LaPt2Ga2 (space group P4/nmm) | r²SCAN | average net Bader charge per La atom 1.68 e | average net Bader charge per Pt atom -1.28 e | average net Bader charge per Ga atom 0.44 e
PbHg3F8 (space group Pm-3m) | r²SCAN | ΔEf -1.9 eV/atom
SrYb2(PO4)2·2H2O (space group C2/m) | r²SCAN | imaginary part of the interband dielectric function at 3 eV 0.58 | imaginary part of the interband dielectric function at 5 eV 0.27
KNa3Au2Bi2 (space group Pm) | r2SCAN+rVV10 | splitting of the top two valence bands 0.07 eV